Simulation summary

We ran OFR2 on Ru<sub>8</sub>Ge (No. 139) and found that its electronic density of states near the Fermi level (within about 0.2 eV) is 0.876 states/eV per atom. We ran mBEEF on InCuSe<sub>2</sub> (No. 166) ((0001) plane strained biaxially by +3%) and found that its electronic density of states near the Fermi level (within about 0.2 eV) is 0.460 states/eV per atom and its mean Fermi velocity ⟨v<sub>F</sub>⟩ is 4.081 10⁵ m/s. When Ni2Se3 (R-3m) is calculated with vdW-DF3-opt1, the electronic density of states near the Fermi level (within about 0.2 eV) is 0.482 states/eV per atom. We ran PBEsol on NiCoFe<sub>3</sub>Mn (No. 6) (cell parameters taken from MnFe<sub>3</sub>PdNi) and found that its electronic density of states near the Fermi level (within about 0.2 eV) is 1.463 states/eV per atom, its spin polarization near the Fermi level is -10.63 % and its largest atomic spin magnetic moment is 2.510 μ_B. We ran rev-vdW-DF2 on GaAuTeSe (No. 99) (cell parameters taken from AuInTeSe) and found that its electronic density of states near the Fermi level (within about 0.2 eV) is 0.448 states/eV per atom. When La6CoSn2 (P-62m) (-1.5% biaxial strain in the (0001) plane) is calculated with AM05, the electronic density of states near the Fermi level (within about 0.2 eV) is 1.359 states/eV per atom. When Ga4PBi3 (P-43m) is calculated with PBEsol, the electronic density of states near the Fermi level (within about 0.2 eV) is 0.084 states/eV per atom. When AgFeO<sub>4</sub> (No. 82) ((100) plane strained biaxially by +1.6%) is calculated with MN15-L, the electronic density of states near the Fermi level (within about 0.2 eV) is 0.425 states/eV per atom, the spin polarization near the Fermi level is 55.54 % and the largest atomic spin magnetic moment is 1.516 μ_B.